First-principles data

According to r2SCAN+rVV10 shifted to the HSE06 gap, C12H18 [R-3] has a n_o(589 nm) of 1.86 and a n (E ∥ c, λ = 589 nm) of 1.58.
According to r2SCAN meta-GGA, Pt5AuZn2 [Pbam] has an imaginary dielectric function ε_2 (interband only) at 0.5 eV of 97, an imaginary dielectric function ε_2 (interband only) at 0.75 eV of 46, an imaginary dielectric function ε_2 (interband only) at 1 eV of 33, an imaginary dielectric function ε_2 (interband only) at 1.25 eV of 29, an imaginary dielectric function ε_2 (interband only) at 1.5 eV of 26 and an imaginary dielectric function ε_2 (interband only) at 2 eV of 33.
According to r2SCAN meta-GGA, SnCsIO6 [P312, No. 149] has an I–O nearest-neighbor distance of 1.90 Å, a Sn–O nearest-neighbor distance of 2.08 Å and a Cs–O nearest-neighbor distance of 3.07 Å.
At the r2SCAN+rVV10 level, IrBa3 [P63/mcm, No. 193] shows a Ba–Ir nearest-neighbor distance of 3.02 Å.
At the r2SCAN meta-GGA level, the 121Sb Mössbauer parameters of Bi3Ba4SbO12 [C2/m, No. 12] shows a Sb Mössbauer isomer shift with respect to InSb of 7.32 mm/s, an antimony nuclear quadrupole coupling e²Qq of 0.46 mm/s, a principal component of the electric field gradient at the antimony site of -1.06 ×10²¹ V/m² and a Sb-site field-gradient asymmetry parameter of 0.06.
At the r2SCAN+U+rVV10 shifted to the HSE06 gap level, V(C4O4)(OH)·3H2O [P-1, No. 2] shows a principal refractive index at 589 nm (27° from b) of 1.53, an index of refraction at 589 nm along a principal axis tilted 55° from a of 1.92 and an index of refraction at 589 nm for light polarized 16° from the c-axis of 1.96.
According to r2SCAN+rVV10, AlY4Te3 [Cmmm, No. 65] has a plasma frequency of 3.36 eV, a v_F,rms of 5.55 ×10⁵ m/s, a ρλ of 25.7 ×10⁻¹⁶ Ω m², a lowest free-carrier plasma energy of 3.07 eV, a ħω_p (max) of 3.50 eV and a ρ_0λ along the best axis of 23.3 ×10⁻¹⁶ Ω m².
At the r2SCAN meta-GGA level, AuCuMg2 [Fm-3m, No. 225] shows a R(450 nm) of 83 %, a R(550 nm) of 84 %, a R(633 nm) of 76 % and a R(650 nm) of 74 %.
According to r2SCAN meta-GGA, Pd3Si [I-4] has a principal component of the electric field gradient at the silicon site of 0.83 ×10²¹ V/m² and a Si-site field-gradient asymmetry parameter of 0.72.
According to r2SCAN shifted to the HSE06 gap, PdBiSbO6 [P312, No. 149] has a n_o(589 nm) of 2.81 and a n (E ∥ c, λ = 589 nm) of 2.75.
At the r2SCAN meta-GGA level, In4Pd3RhSr2 [P-4m2, No. 115] shows a shear modulus μ of 13.0 GPa, an elastic modulus of 37.0 GPa, a transverse contraction ratio of 0.42, a density of 7.59 g cm⁻³, a bulk modulus B of 75.4 GPa and a universal elastic anisotropy index of 0.81.
According to r2SCAN+rVV10, C14H8Mn2MoN12 [P-1, No. 2] has a m_e* of 3.30 m0.
At the r2SCAN meta-GGA level, PtAlTeO6 [P42nm] shows a R(450 nm) of 16 %, a R(550 nm) of 10 %, a R(633 nm) of 11 % and a R(650 nm) of 13 %.
According to r2SCAN+rVV10, C10H13ClN6O3 [P-1, No. 2] has an effective mass of holes at 18° to the ac-plane normal of 7.3 m0 and a hole effective mass at 11° from the a axis of 14 m0.
According to r2SCAN meta-GGA, In8IrSr2 [P4/mmm, No. 123] has an unscreened intraband plasma energy of 4.52 eV, a minimum unscreened ħω_p over polarizations of 3.40 eV, a lowest plasmon excitation energy of 11.53 eV, a Q_LSP (−ε′/ε″) at 633 nm of 0.80, a solar absorptance of an opaque sample of 28 % and a visible light transmittance of a 10 nm film of 22 %.
At the r2SCAN meta-GGA level, Ni12YB6 [R-3m, No. 166] shows a L* of 78, a CIELAB a* of 0.00, a CIELAB b* (+ yellow, − blue) of 7 and a C*_ab of 7.
At the r2SCAN meta-GGA level, MoNbTi2 [F-43m, No. 216] shows a density of states at the Fermi level of 1.02 per eV per atom.
According to r2SCAN meta-GGA, GaTaNi2 [Fm-3m, No. 225] has a density of states at the Fermi level of 0.48 per eV per atom.
At the r2SCAN meta-GGA level, LaCuSi3 [I4mm] shows a principal component of the electric field gradient at the lanthanum site of -1.15 ×10²¹ V/m², a La-site field-gradient asymmetry parameter of 0.00, an absolute value of eQV_zz/h at the lanthanum nucleus of 5.72 MHz, a max. NQR freq. (La) of 1.23 MHz, a principal component of the electric field gradient at the copper site of -0.74 ×10²¹ V/m² and a Cu-site field-gradient asymmetry parameter of 0.00.
At the r2SCAN meta-GGA level, Ba2Pd6InBi [C2/m] shows a density of states at the Fermi level of 0.48 per eV per atom.
According to r2SCAN+U, Sr2La6Cu3TiO16 [Cmmm] has a principal component of the electric field gradient at the strontium site of 3.60 ×10²¹ V/m², a Sr-site field-gradient asymmetry parameter of 0.56, an absolute value of eQV_zz/h at the strontium nucleus of 26.6 MHz, a max. NQR freq. (Sr) of 4.31 MHz, a principal component of the electric field gradient at the titanium site of 5.85 ×10²¹ V/m² and a Ti-site field-gradient asymmetry parameter of 0.16.
According to r2SCAN meta-GGA, Cu4HfY [P4/mmm, No. 123] has a mean Bader effective charge Q_B of Y of 1.52 e, a mean Bader effective charge Q_B of Hf of 1.49 e and a mean Bader effective charge Q_B of Cu of -0.75 e.
According to r2SCAN+U, TiMnSb2O8 [Cmmm, No. 65] has an absolute value of eQV_zz/h at the titanium nucleus of 38.5 MHz, a max. NQR freq. (Ti) of 8.25 MHz, a principal component of the electric field gradient at the antimony site of 10.8 ×10²¹ V/m², a Sb-site field-gradient asymmetry parameter of 0.66, an absolute value of eQV_zz/h at the antimony nucleus of 141 MHz and a max. NQR freq. (Sb) of 39.5 MHz.
According to r2SCAN+rVV10, C8H12N2O3 [P-1, No. 2] has an average volume of carbon atoms by Bader partitioning of 9.1 Å³, an average volume of hydrogen atoms by Bader partitioning of 5.0 Å³, an average volume of oxygen atoms by Bader partitioning of 17.4 Å³ and an average volume of nitrogen atoms by Bader partitioning of 11.3 Å³.
According to r2SCAN meta-GGA, Ir5Rh2Ni2 [C2/m, No. 12] has a density of states at the Fermi level of 1.05 per eV per atom.
According to r2SCAN+rVV10, C16H10Br2F4N6O2 [P-1] has an E_f of -0.29 eV per atom.
According to r2SCAN meta-GGA, Y3MgAgAu2In2 [Amm2] has a R(450 nm) of 51 %, a R(550 nm) of 54 %, a R(633 nm) of 58 % and a R(650 nm) of 59 %.
At the r2SCAN meta-GGA level, Mn2SrP4 [I4/mmm, No. 139] shows an absolute value of eQV_zz/h at the manganese nucleus of 15.7 MHz, a max. NQR freq. (Mn) of 4.27 MHz, a principal component of the electric field gradient at the phosphorus site of 8.14 ×10²¹ V/m² and a P-site field-gradient asymmetry parameter of 0.90.
At the r2SCAN+rVV10 level, CaIn2Bi5 [I4/mmm] shows a bulk elastic modulus of 49 GPa.
According to r2SCAN meta-GGA, AgSeS [R3m] has a mean Bader effective charge Q_B of Ag of 0.47 e, a mean Bader effective charge Q_B of Se of -0.05 e and a mean Bader effective charge Q_B of S of -0.42 e.
At the r2SCAN meta-GGA level, Hf2AgZn6 [P6/mmm] shows a principal component of the electric field gradient at the zinc site of -6.79 ×10²¹ V/m², a Zn-site field-gradient asymmetry parameter of 0.37, an absolute value of eQV_zz/h at the zinc nucleus of 20.0 MHz and a max. NQR freq. (Zn) of 5.86 MHz.
According to r2SCAN meta-GGA, Tl5BiF8 [R-3m] has a number of electrons in occupied 6s states per Tl atom of 1.9, a band center ε_6s − E_VBM of occupied Tl states of -2.61 eV, a number of electrons in occupied 6p states per Tl atom of 0.5, a band center ε_6p − E_VBM of occupied Tl states of -2.86 eV, a number of electrons in occupied 6s states per Bi atom of 1.8 and a band center ε_6s − E_VBM of occupied Bi states of -7.67 eV.